Crystal & Space group & System & Method & Result \\
\hline
ordered MoS$_{0.5}$Se$_{1.5}$ & P2$_{1}$/m & two-dimensional (2D) nanosheet, 2 layers & GLLB-SC & hole effective mass (harmonic mean over directions) 1.243 m₀ \\
beta-GaSe & P63/mmc & sheet, 1 layer & PBE+D3(BJ) & hole effective mass (harmonic mean over directions) 3.008 m₀ \\
ZnTl$_{2}$I$_{3}$Cl & P2$_{1}$ & - & AM05 & hole effective mass (harmonic mean over directions) 0.756 m₀; VRH shear modulus G 3.39 GPa; Young's modulus (Voigt–Reuss–Hill average) 9.31 GPa; maximum zone-centre phonon frequency ω$_{max}$ of the modelled cell 290.5 1/cm; Hill-averaged Poisson ratio 0.373; longitudinal sound velocity v$_{l}$ (polycrystalline) 1.683 km s⁻¹ \\
Si$_{3}$Sn$_{2}$C & P321 & - & GLLB-SC & hole effective mass (harmonic mean over directions) 0.408 m₀ \\